Formula; Symmetry; Theory; Result
cubic LaAlO3; Pm-3m; r2SCAN shifted to the HSE06 gap; "energy at which direct absorption first reaches 10 per micrometre 5.93 eV; direct optical absorption coefficient α at λ = 589 nm 0.00 per μm; ideal solar cell efficiency for a 0.5 μm thick absorber with direct absorption only 0.0 %"
Lu3Ir2Ge3; Cmcm; DFT-r2SCAN; "spectral reflectance R(λ) at 450 nm 41 %; spectral reflectance R(λ) at 550 nm 41 %; spectral reflectance R(λ) at 633 nm 48 %; spectral reflectance R(λ) at 650 nm 48 %"
C32H28N4NiO8; P-1; r2SCAN+rVV10; volume magnetization μ0M 0.033 T
C10H6Cu3N16O4; P21/c; r2SCAN+rVV10; "minimum carbon–hydrogen bond distance d_min 1.08 angstrom; N–N nearest-neighbor distance 1.15 angstrom; minimum carbon–oxygen bond distance d_min 1.24 angstrom; minimum carbon–nitrogen bond distance d_min 1.33 angstrom; minimum copper–nitrogen bond distance d_min 1.94 angstrom"
C12H14N2O3S3; P-1; DFT-HSE06; computed bandgap energy 3.40 eV
Pa2AsON; P3m1; DFT-r2SCAN; "Bader partial charge averaged over Pa sites 2.23 e; Bader partial charge averaged over As sites -1.49 e; Bader partial charge averaged over O sites -1.33 e; Bader partial charge averaged over N sites -1.65 e"
MnAg2TlS4; I-42m; DFT-r2SCAN; formation energy -0.33 eV per atom
MnCu2SiS4; I-42m; DFT-r2SCAN; "minimum silicon–sulfur bond distance d_min 2.15 angstrom; minimum copper–sulfur bond distance d_min 2.29 angstrom; minimum manganese–sulfur bond distance d_min 2.43 angstrom"
MnLa2O6; C2/c; r2SCAN+U; TCW -2.2 K
LiBa3RuO6; R-3c; DFT-r2SCAN; me* 11.00 m_0
RuSc4Te; P21/m; DFT-r2SCAN; "spectral reflectance R(λ) at 450 nm 45 %; spectral reflectance R(λ) at 550 nm 45 %; spectral reflectance R(λ) at 633 nm 46 %; spectral reflectance R(λ) at 650 nm 46 %"
KGaSe2O6; Pnma; DFT-r2SCAN; "hole effective mass along [100] 2.3 m_0; m*h,∥c 3.0 m_0; effective mass of holes in the b direction 12 m_0"